At the DFT (LDA) level, anatase-type SnO2 (+3% [001] uniaxial strain) shows a low-frequency dielectric constant of 9. Experimentally, unstrained SnO2 (cassiterite, P42/mnm) has a static permittivity of 14 (natural mineral grains).

According to DFT-PBE, layered α-LiAlO2 (-1.2% (0001) biaxial strain) has a low-frequency dielectric constant of 12.

According to DFT-PBEsol, InAlN2 (P3m1) (-3% [0001] uniaxial strain) (remark: doubtful) has a low-frequency dielectric constant of 11.

At the DFT-PBE level, GaBAs2 (P-4m2) (remark: doubtful) shows a low-frequency dielectric constant of 15.

At the DFT-PBEsol level, ScTaO4 (P-1) (+0.5% uniaxial strain along [100]) shows a low-frequency dielectric constant of 20.

According to DFT-PBEsol, ScCdInO4 (R3m) (remark: doubtful) has a low-frequency dielectric constant of 13.

At the DFT-PBE level, TiO2 (P6222) ((10-10)-plane biaxial strain: +2%, cell clamped out of plane) shows a low-frequency dielectric constant of 10. Experiment gives unstrained TiO2 (rutile, P42/mnm) a static permittivity of 173 (single crystal, along the principal crystal axis).

At the DFT-PBEsol level, BSb (F-43m) shows a low-frequency dielectric constant of 12.

According to DFT-PBE, hexagonal CsMgCl3 (P63/mmc) (-0.75% [0001] uniaxial strain) has a low-frequency dielectric constant of 9.

According to DFT-PBEsol, CsAgO (I4/mmm) (initially I4/mmm) has a low-frequency dielectric constant of 8.

According to DFT-PBE, GeTiO4 (Cmmm) (on the lattice of GeSiO4) has a low-frequency dielectric constant of 30.

According to DFT-PBEsol, β-SnF2 has a low-frequency dielectric constant of 18.